[r2SCAN+rVV10] SrAs2O4 (C2), (100) surface, ending in 2 As over 2 O: outward relaxation of surface As atoms relative to the slab center = 0.01 angstrom
[r2SCAN] monoclinic SrHfV2O8 (C2/m, No. 12), (101) surface plane, 2 O termination above 2 O and V: outward relaxation of surface O atoms relative to the slab center = -0.36 angstrom
[r2SCAN] stannite Cu2CdSnSe4 (I-42m), (001) surface, ending in half a plane of Cu over 2 Se: outward relaxation of surface Cu atoms relative to the slab center = -1.20 angstrom
[r2SCAN+rVV10] orthorhombic Ba5As4 (Cmce, No. 64), (100) surface plane, As termination above 2 Ba: outward relaxation of surface As atoms relative to the slab center = -0.17 angstrom
[r2SCAN+rVV10] monoclinic La6SiSe3S2 (C2/m, No. 12), (001) surface plane, half a layer of Se termination above La, S, La, Se and La: outward relaxation of surface Se atoms relative to the slab center = 0.04 angstrom
[r2SCAN] Sc2(HPO3)3 (P63/m), (11-22) surface, ending in H (out of H2O2) over O, O (out of PO), HO (out of HPO), Sc2PO, O, P (out of HPO), P (out of PO), HO2 (out of H2O2) and 2 O: outward relaxation of surface H atoms relative to the slab center = 0.10 angstrom
[r2SCAN+rVV10] Ba8PdO2 (C2/m), (001) surface, ending in O over Ba: outward relaxation of surface O atoms relative to the slab center = -1.67 angstrom
[r2SCAN] orthorhombic ZrAuZnSn (Pmmm, No. 47), (010) surface plane, half a layer of AuSn termination above ZrZn: outward relaxation of surface Au atoms relative to the slab center = -0.41 angstrom, outward relaxation of surface Sn atoms relative to the slab center = 0.01 angstrom
[r2SCAN+rVV10] orthorhombic Ba2TmInSe5 (Cmc21, No. 36), (010) surface plane, Se termination above InSe: outward relaxation of surface Se atoms relative to the slab center = -0.02 angstrom
[r2SCAN] trigonal BaIr2O6 (P-31m, No. 162), (10-11) surface plane, 2 O termination above Ir: outward relaxation of surface O atoms relative to the slab center = 0.03 angstrom
[r2SCAN+rVV10] cubic HgCd7Te8 (F-43m, No. 216), (100) surface plane, half a layer of Cd termination above 4 Te: outward relaxation of surface Cd atoms relative to the slab center = -1.50 angstrom
[r2SCAN] trigonal Fe2Al (P-3m1, No. 164), (0001) surface plane, half a layer of Al termination above Fe: outward relaxation of surface Al atoms relative to the slab center = -0.12 angstrom
[r2SCAN+rVV10] monoclinic Ba3SrCa2Te6 (C2/m, No. 12), (11-2) surface plane, Ba3SrCa2Te6 termination above Ba3SrCa2Te6: outward relaxation of surface Ca atoms relative to the slab center = -0.23 angstrom, outward relaxation of surface Ba atoms relative to the slab center = 0.01 angstrom, outward relaxation of surface Sr atoms relative to the slab center = -0.07 angstrom
[r2SCAN] LiGeTaO5 (C2/c), (110) surface, ending in Ge over LiO2: outward relaxation of surface Ge atoms relative to the slab center = -0.99 angstrom
[r2SCAN+rVV10] cotunnite-type EuCl2, (001) surface plane, Cl termination above Eu, Cl and Cl: outward relaxation of surface Cl atoms relative to the slab center = 0.13 angstrom
[r2SCAN] tetragonal YAu2Si2 (I4/mmm, No. 139), (103) surface plane, Au termination above Si: outward relaxation of surface Au atoms relative to the slab center = -0.33 angstrom
[r2SCAN] tetragonal YMnRuSi2 (I-4m2, No. 119), (001) surface plane, half a layer of Y termination above Si: outward relaxation of surface Y atoms relative to the slab center = -0.38 angstrom
[r2SCAN] BaLaZn2Ge2 (P-3m1), (10-10) surface, ending in half a plane of BaLa over ZnGe: outward relaxation of surface Ba atoms relative to the slab center = -0.02 angstrom, outward relaxation of surface La atoms relative to the slab center = -0.16 angstrom
[r2SCAN+rVV10] tetragonal Tl3BiCl6 (P42/m, No. 84), (110) surface plane, half a layer of Tl termination above Cl: outward relaxation of surface Tl atoms relative to the slab center = -0.26 angstrom
[r2SCAN+U] orthorhombic BaY2NiO5 (Immm, No. 71), (011) surface plane, half a layer of Ba termination above O: outward relaxation of surface Ba atoms relative to the slab center = -0.22 angstrom
[r2SCAN] C54 TiGe2 (Fddd), (131) surface, ending in TiGe2 over TiGe2: outward relaxation of surface Ge atoms relative to the slab center = 0.03 angstrom, outward relaxation of surface Ti atoms relative to the slab center = -0.22 angstrom
[r2SCAN] EuPd2Sb2 (P4/nmm), (101) surface, ending in half a plane of Eu over PdSb: outward relaxation of surface Eu atoms relative to the slab center = -0.47 angstrom
[r2SCAN] trigonal BaHfV2O8 (P-3m1, No. 164), (0001) surface plane, half a layer of Ba termination above O: outward relaxation of surface Ba atoms relative to the slab center = -0.29 angstrom
[r2SCAN+rVV10] Cs3AlAs2 (P21/c), (10-1) surface, ending in Cs over Cs and 2 Cs: outward relaxation of surface Cs atoms relative to the slab center = -0.08 angstrom